BaSrF2Cl2 (space group Imma) (-0.75% uniaxial strain along [001]) was studied in PBE, where its electron effective mass m* equals 0.59 m₀.
SnHf3O8 (space group P3m1, #156) (-0.8% equibiaxial strain in (0001)) was studied in LDA, where its calculated minimum direct band gap equals 3.906 eV.